DFT results

Formula, Space group, Case, Method, Remark, Result, expt.
low-density amorphous InGaZnO4 (4.75 g/cm³), -, "O atom (bonded to 1 In, 1 Ga and 1 Zn; 3.03 Å from the defect) at an O vacancy (charge 0; the missing O was bonded to 1 In and 2 Ga; nearest metals Ga at 1.5 Å, In at 1.9 Å, Ga at 2.7 Å, Zn at 3.2 Å and Zn at 3.3 Å)", DFT-r2SCAN, such values missed their lab check; a learned potential made the glass, ¹⁷O quadrupolar coupling constant C_Q 5.26 MHz; EFG tensor asymmetry 0.09, -
face-centered cubic iridium, -, "Re–vacancy pair moving on the Ir sublattice, path: the lowest for long-range travel", DFT-PBEsol, a rival form or path lies close; this method missed its lab check, "activation energy for migration under hydrostatic strain, volume change -1.5% 3.649 eV; activation energy for migration under hydrostatic strain, volume change +1.5% 3.397 eV; migration energy at -2% biaxial strain in the (111) plane for the most favorable orientation 3.661 eV; migration energy at +2% biaxial strain in the (111) plane for the most favorable orientation 3.191 eV; E_m under [100] uniaxial stress at -1% strain (most favourable orientation) 3.475 eV; E_m under [100] uniaxial stress at +1% strain (most favourable orientation) 3.338 eV", -
single Mo adatom at a close-packed step on Mo(110) with Si in every other edge site, -, -, r2SCAN+rVV10, "this method missed its lab check on metal adatoms; the adatom is metastable, as it's lower once it enters or rearranges the surface; the slab's magnetism may be an artefact; the added element's arrangement is assumed", "adatom binding energy at the foot of the step, relative to the free atom (negative if bound) -5.208 eV", -
beta-silicon nitride, -, "complex formed by Al substituting for Si and a H interstitial, charge -1, spin 1/2, about Cs symmetry, nucleus: Si with 4 N at 1.70 to 1.75 Å, 3.0 Å from the atom with the most spin, mean of 2 alike", r2SCAN on HSE06 geometries, this charge is never the stable one; the isotropic part lacks core polarization, isotropic HFCC of ²⁹Si 1.64 MHz; b(²⁹Si) (A∥ = a + 2b) -0.68 MHz, -
amorphous Ta2O5 with 4.7×10¹⁴ OH/cm², -, "reaction Ru(tmm)(CO)3 → Ru(tmm)(CO)2* + CO (Ru(tmm)(CO)3 = tricarbonyl(trimethylenemethane)ruthenium) at a full inhibitor layer of trimethoxy(propyl)silane (bound by Si(nPr)(OMe)3 + H* → SiC5H13O2* + CH4O; 1.6 per nm²), 1.27 nm² supercell, gas pressure 10 Pa", transition-state theory on ωB97M-V//r2SCAN+rVV10, not checked against measurements; an unconfirmed saddle; one patch of a glass that a learned potential made; the slab has a lower form; with estimated vibrations, "Arrhenius activation energy of the reaction from the adsorbed state at 250 °C 1.60 eV; decadic logarithm of the rate coefficient in s⁻¹ for reaction out of the adsorbed state at 250 °C -2.7; log10 of the back-reaction rate constant in s⁻¹ at 250 °C 6.0; base-10 logarithm of the reactive sticking coefficient, 250 °C -14.4", -
SiH3(OH) adsorption complex on clean Cu(111), -, "intact molecule, surface coverage 1.14 nm^-2", r2SCAN+rVV10, "at best metastable, as a reacted form is lower in r2SCAN+rVV10", shortest adsorbate–surface Si–Cu distance 2.38 Å; shortest adsorbate–surface H–Cu distance 1.59 Å; largest change in Si–H bond distance upon adsorption 0.203 Å; largest change in Si–O bond distance upon adsorption -0.007 Å; largest change in O–H bond distance upon adsorption 0.007 Å, -
dissociation of gas-phase RhH(CO)4⁺ into Rh(CO)4⁺ and H, -, -, ωB97M-V//ωB97X-D3(BJ), not checked against measurements, ΔE_diss(0 K) 1.40 eV, -
amorphous In-Ga-Zn oxide (In:Ga:Zn = 5:1:6), -, "In atom (bonded to 6 O at 2.07 to 2.63 Å), defect-free, quenched sample 3", r2SCAN with semicore states, "such values missed their lab check, which had only other elements; a learned potential made the glass", QCC C_Q for In-115 -333 MHz, -
gaseous AlCCl2H3O in the saturated vapor over solid Al3(OMe)3Cl6, -, "P21/c phase, molecular solid, 4 formula units in each primitive cell", rev-vdW-DF2, "this method missed its lab check on differences between like compounds; melting and decomposition are ignored; this method overstates metal-organics' vapor pressures, on average over tenfold; this functional's sublimation energies depend on the pseudopotentials", mole fraction at T(P_vap = 1 Torr) 1e-11, -
amorphous HfO2 with 6.7×10¹⁴ OH/cm², -, "reaction O-H* + Hf(NMe2)4 → O-Hf(NMe2)3* + HNMe2 (Hf(NMe2)4 = tetrakis(dimethylamido)hafnium) at a full inhibitor layer of (dimethylamino)trimethylsilane (bound by SiMe3(NMe2) + H* → SiC3H9* + C2H7N; 2.5 per nm²), 1.19 nm² supercell, gas pressure 10 Pa", transition-state theory on r2SCAN+rVV10, not checked against measurements; one patch of a glass that a learned potential made; the top may be a constrained point on the way into the layer; with estimated vibrations, "Arrhenius activation energy of the reaction from the adsorbed state at 250 °C 1.59 eV; log10(A / s⁻¹) for the reaction from the adsorbed state at 250 °C 9.8; decadic logarithm of the rate coefficient in s⁻¹ for reaction out of the adsorbed state at 250 °C -5.5; base-10 logarithm of the reactive sticking coefficient, 250 °C -16.7", -
hexagonal vanadium disilicide(10-10) surface, P6_222, outer planes as cut: Si2/Si/V2/Si at depths of 0.0/0.6/1.3/2.0 Å, RPBE//rev-vdW-DF2, not checked against measurements, electron work function 4.31 eV, VSi2 (P6222): work function 3.2 eV (298 K)
orthorhombic ZrAl, Cmcm, Al monovacancy, RPBE + dilute-defect thermodynamics, not checked against measurements; it's magnetic in only some functionals, low-temperature effective formation energy at exact stoichiometry 2.01 eV, -
"dimerized Si(100) (2×1) with a monolayer of H, one on each dimer atom", -, "C atom (in C3H8N; bonded to 2 H, N and C) of the adsorbed product of the step Si-H* + Hf(NEtMe)4 → Si-NEtMe* + HfH(NEtMe)3, at a coverage of 0.85/nm²", r2SCAN on r2SCAN+rVV10 geometries, the product may have lower forms, "ground-state q_Bader(C) 0.37 e; Bader atomic charge q(C) in the core-hole final state, hole charge counted -0.75 e; Bader electrons gained by the adsorbate upon core-hole creation (overestimates the charge transfer) 0.18", -
CHCCHCCH on the mixed aluminum/cobalt-terminated CoAl (110) surface, -, -, rev-vdW-DF2, -, "shortest C-Co distance (adsorbate C, surface Co) 1.93 Å; shortest C-Al distance (adsorbate C, surface Al) 2.12 Å; internal C-H bond length of the adsorbate 1.10 Å; longest C-C bond length in the adsorbate 1.42 Å", -
rock-salt titanium carbide, Fm-3m, crystal structure from r2SCAN, r2SCAN + Boltzmann transport with a constant mean free path, not checked against measurements, "transverse orbital magnetoresistance Δρ/ρ at Bλ = 100 T nm (averaged over three axes) 1.1 %; transverse orbital magnetoresistance Δρ/ρ at Bλ = 1000 T nm (averaged over three axes) 52 %; longitudinal orbital magnetoresistance Δρ/ρ at Bℓ = 100 T nm, averaged over three axes 0.095 %; longitudinal orbital magnetoresistance Δρ/ρ at Bℓ = 1000 T nm, averaged over three axes 1.9 %", -
tetragonal Mo3B2, P4/mbm, crystal structure from r2SCAN, PBEsol + Boltzmann transport with a constant mean free path, the same calculation in r2SCAN missed its lab check, n_H(295 K) from the magnitude of the mean Hall coefficient 5.09 ×10²² cm⁻³; Hall mobility at 295 K divided by the mean free path in nm 1.38 cm² V⁻¹ s⁻¹, -
rutile TiO2, -, "(110) film clamped to the lattice of WO2, space group Imma, the ideal rutile cell's axes a ≤ b", PBEsol on r2SCAN+rVV10 geometries, this method missed its lab check, a-axis high-frequency permittivity ε_∞ 6.27; high-frequency dielectric constant along b 6.27; ε^∞_cc 8.07, -
pseudomorphic gold on molybdenum (100), -, -, RPBE, the same calculation in r2SCAN+rVV10 missed its lab check on wetting, "layer 1 addition energy per atom, relative to the equilibrium bulk metal (negative: wets) -0.85 eV; formation energy per atom of monolayer 2 relative to the unstrained bulk metal -0.02 eV; formation energy per atom of monolayer 3 relative to the unstrained bulk metal 0.04 eV; change in surface energy on adding the first monolayer, relative to the bulk metal -1.35 J/m²; adsorption energy per atom of the first monolayer, free-atom reference (positive = exothermic) 3.31 eV; ΔE_bury per atom (first ML beneath one substrate layer) 2.33 eV", -
CO adsorbed on Si-terminated tetragonal MoSi2(112) precovered with 2.4 Cl per nm², -, 1.65 nm² cell, rev-vdW-DF2, this method missed its lab check on clean surfaces, adsorption energy (negative values indicate binding) -1.04 eV, -
insertion reaction SiCl(CH3)3 + SiCl2 → CH3SiCl(CH3)SiCl2CH3 in the gas phase, -, -, PW6B95-D3(BJ)//ωB97X-D3(BJ), the same calculation in ωB97M-V missed its lab check on activation energies, enthalpic barrier at 298 K from infinitely separated reactants along the singlet reaction path 96.9 kJ/mol, -
a Si dangling bond (backed by two Si and one O) near the interface of SiO2 on Si(001), -, "1.2 Å into the Si from interface 1, total charge 0, reaction: Si• + HCl → Si-Cl + H", LC-ωPBE, "one path at one site in one model; the released atom ends up bonded, not free; an end point may not be fully relaxed; the path dips below its start; the path dips below its end; not checked against measurements", total-energy change from initial to final state -0.78 eV, -
gas-phase reaction SiH3(NiPr2) → SiH(NiPr2) + H2, -, -, ωB97M(2)//PBE0-D3(BJ), -, ΔH(298 K) of reaction 145.1 kJ/mol, -
surface reaction CHCHCH(a) → C2H2(a) + CH(a) over Si-terminated PtSi(011) (axes b < a < c), -, -, optB88-vdW//rev-vdW-DF2, the same calculation in rev-vdW-DF2 missed its lab check; the surface itself rearranges, activation energy (E_a) relative to the adsorbed reactant state 2.43 eV, -
layered hexagonal (held flat) AlN with compensating vacancies on 2.08% of the cation sites and compensating vacancies on 2.08% of the N sites, -, "Al47N47 supercell, cell shape and volume relaxed to zero stress", DFT (LDA), not checked against measurements, "energy difference from the wurtzite phase, E − E_wurtzite 132.5 meV per formula unit", -